Simulation summary

S vacancy near the interface of amorphous HfO₂ on single-layer WS₂, distance 1.5 Å from interface 2 into the WS₂ monolayer, site bonded to 3 W atoms; r2SCAN+rVV10 (remark: one site in one model; one charge is only metastable; the same calculation in HSE06 missed its lab check); transition level above valence band of monolayer WS2 (-1/-2): 1.93 eV